1. ZnRh$_{2}$Hf [P4/mmm], neutral point defect Va$_{Zn}$, 32-atom simulation cell: r2SCAN average outward relaxation of the first-neighbor shell around the defect -0.020 Å, displacement d$_{max}$ of the most displaced host atom 0.104 Å
2. RhBa$_{4}$O$_{6}$ [I4/mmm], neutral point defect Va$_{O}$ (next to 6 Ba), 33-atom simulation cell: r2SCAN average outward relaxation of the first-neighbor shell around the defect 0.130 Å, displacement d$_{max}$ of the most displaced host atom 0.216 Å
3. SnAg$_{3}$Mg$_{4}$ [R-3m], neutral point defect Mg$_{Sn}$, 32-atom simulation cell: r2SCAN average outward relaxation of the first-neighbor shell around the defect -0.056 Å, displacement d$_{max}$ of the most displaced host atom 0.135 Å
4. Ga$_{5}$As$_{3}$Sb$_{2}$ [Cm], neutral point defect Va$_{Sb}$, 30-atom simulation cell: r2SCAN average outward relaxation of the first-neighbor shell around the defect -0.261 Å, displacement d$_{max}$ of the most displaced host atom 0.738 Å
5. Ga$_{4}$In$_{3}$P$_{4}$As$_{3}$ [R3m], neutral point defect Va$_{In}$ (next to 3 As and 1 P), 42-atom simulation cell: r2SCAN average outward relaxation of the first-neighbor shell around the defect -0.376 Å, displacement d$_{max}$ of the most displaced host atom 0.450 Å
6. PdPt$_{14}$Mn [P4/mmm], neutral point defect Va$_{Pt}$ (site 3 of 5), 32-atom simulation cell: r2SCAN average outward relaxation of the first-neighbor shell around the defect -0.063 Å, displacement d$_{max}$ of the most displaced host atom 0.091 Å
7. PdPt$_{2}$F$_{9}$ [P321], neutral point defect Va$_{Pt}$, 36-atom simulation cell: PBEsol average outward relaxation of the first-neighbor shell around the defect 0.178 Å, displacement d$_{max}$ of the most displaced host atom 0.715 Å
8. Cu$_{2}$CaSr$_{2}$ [P4/mbm], neutral point defect Va$_{Cu}$, 30-atom simulation cell: r2SCAN average outward relaxation of the first-neighbor shell around the defect 0.258 Å, displacement d$_{max}$ of the most displaced host atom 0.258 Å
9. In$_{3}$NPSb [Cm], neutral point defect Sb$_{P}$ (site 2 of 2), 36-atom simulation cell: r2SCAN average outward relaxation of the first-neighbor shell around the defect 0.192 Å, displacement d$_{max}$ of the most displaced host atom 0.243 Å
10. Al$_{6}$Cu$_{2}$CoRh [P3m1], neutral point defect Rh$_{Al}$ (next to 6 Al, 3 Co, 1 Cu and 1 Rh), 30-atom simulation cell: r2SCAN average outward relaxation of the first-neighbor shell around the defect -0.030 Å, displacement d$_{max}$ of the most displaced host atom 0.128 Å
11. HfIrCu4 [F-43m], neutral Cu vacancy, 24-atom cell: r2SCAN average outward relaxation of the first-neighbor shell around the defect -0.090 Å, displacement d$_{max}$ of the most displaced host atom 0.108 Å
12. MgSn2ZnO4 [Pm], neutral Mg-on-Sn antisite (site 1 of 2), 32-atom cell: r2SCAN+D3(BJ) average outward relaxation of the first-neighbor shell around the defect -0.002 Å, displacement d$_{max}$ of the most displaced host atom 0.176 Å
13. H8CdC4N6S4 [P-1], neutral C vacancy (2-fold site), 46-atom cell: r2SCAN+D3(BJ) average outward relaxation of the first-neighbor shell around the defect -0.080 Å, displacement d$_{max}$ of the most displaced host atom 1.175 Å
14. CrWB [Pnma], neutral point defect Cr$_{W}$, 24-atom simulation cell: r2SCAN average outward relaxation of the first-neighbor shell around the defect -0.039 Å, displacement d$_{max}$ of the most displaced host atom 0.040 Å
15. In$_{7}$Cu$_{3}$ [Im-3m], neutral point defect Cu$_{In}$ (4-fold site), 40-atom simulation cell: r2SCAN average outward relaxation of the first-neighbor shell around the defect -0.077 Å, displacement d$_{max}$ of the most displaced host atom 0.341 Å
16. TaTi$_{2}$B$_{6}$ [P-31m], neutral point defect Ta$_{Ti}$, 54-atom simulation cell: r2SCAN average outward relaxation of the first-neighbor shell around the defect 0.019 Å, displacement d$_{max}$ of the most displaced host atom 0.020 Å
17. TaNbAsP [P1], neutral P vacancy (site 1 of 2), 24-atom cell: r2SCAN average outward relaxation of the first-neighbor shell around the defect 0.024 Å, displacement d$_{max}$ of the most displaced host atom 0.067 Å
18. La$_{2}$TeH$_{4}$ [R-3m], neutral point defect Va$_{La}$, 49-atom simulation cell: r2SCAN average outward relaxation of the first-neighbor shell around the defect 0.350 Å, displacement d$_{max}$ of the most displaced host atom 0.689 Å
19. AgPdPtMg [Pmmm], neutral point defect Mg$_{Pd}$, 32-atom simulation cell: r2SCAN average outward relaxation of the first-neighbor shell around the defect 0.023 Å, displacement d$_{max}$ of the most displaced host atom 0.148 Å
20. Sn3Si3N8 [C2], neutral Sn vacancy (site 2 of 2), 28-atom cell: HSE06 average outward relaxation of the first-neighbor shell around the defect -0.067 Å, displacement d$_{max}$ of the most displaced host atom 0.206 Å
21. Ti$_{2}$ZrBa$_{3}$O$_{9}$ [P-3m1], neutral point defect Zr$_{Ba}$ (site 2 of 2), 30-atom simulation cell: r2SCAN (remark: doubtful: the cell's symmetry or starting geometry may have kept it from a lower structure) average outward relaxation of the first-neighbor shell around the defect -0.092 Å, displacement d$_{max}$ of the most displaced host atom 0.189 Å
22. Ge3Si2 [I-4m2], neutral Ge vacancy (site 3 of 4), 30-atom cell: r2SCAN average outward relaxation of the first-neighbor shell around the defect -0.644 Å, displacement d$_{max}$ of the most displaced host atom 2.336 Å
23. YPd4P2 [P42/mnm], neutral Pd vacancy, 28-atom cell: r2SCAN average outward relaxation of the first-neighbor shell around the defect -0.066 Å, displacement d$_{max}$ of the most displaced host atom 0.265 Å
24. AlSeO4F [P-1], neutral Al vacancy (site 1 of 2), 28-atom cell: r2SCAN average outward relaxation of the first-neighbor shell around the defect -0.047 Å, displacement d$_{max}$ of the most displaced host atom 0.360 Å